Simulation summary

[r2SCAN meta-GGA] NaCu2AsTe4 (I-42m): ρ = 5.154 g cm⁻³, mean NN distance = 2.646 angstrom, length of lattice vector a = 6.479 angstrom, unit cell dimension c = 11.29 angstrom, average nearest-neighbor distance at the 4-coordinate Na site = 3.006 angstrom
[GGA-PBEsol] ZrPtGe (P2_1/m): ρ = 11.57 g cm⁻³, mean NN distance = 2.589 angstrom, length of lattice vector a = 4.238 angstrom, lattice parameter b = 3.806 angstrom, unit cell dimension c = 6.534 angstrom, lattice parameter β (conventional cell) = 102.3 deg